Computed values

| crystal | symmetry | system | method | result |
|---|---|---|---|---|
| monoclinic PbSnS2 | P21/c | ultrathin sheet, 3-layer | GW (G0W0 from r2SCAN) | theoretical direct band gap 1.898 eV |
| rhombohedral Pb4S3Se | R-3m | neutral Se-on-S antisite (site 2 of 2), 32-atom simulation cell | DSH | theoretical largest eigenvalue gap in the neighborhood of the Fermi level 0.622 eV; theoretical occupied-unoccupied gap 0.622 eV |
| trigonal Mg3Ru3Ga2B | P31m | Hg substitutional on Ga, substitution level 1/6 | PBEsol | substitution energy E_sub 0.97 eV |
| tetragonal DyAgSb2 (1 0 0) surface | P4/nmm | 4.3 Å thick | PET-OMat-S (machine-learned potential) | E_surf 0.68 J/m2 |
| MoSi2-type Au2Al | - | - | SOGGA11 | D(E) averaged from about 0.4 eV below to about 0.4 eV above E_F 0.239 states/eV per atom |
| orthorhombic Hg2ZnO3 (1 0 0) surface | Cmc21 | 10.5 Å thick | r²SCAN | theoretical band gap E_g 0.62 eV |
| trigonal Hf5ZrC3N3 | P3m1 | Ti substitutional on Hf (site 3 of 5), substitution level 1/15 | PBEsol | D(E) averaged from about 0.4 eV below to about 0.4 eV above E_F 0.226 states/eV per atom |
| tetragonal CaB2C2 | I4/mcm | - | r²SCAN | theoretical band gap E_g 0.69 eV |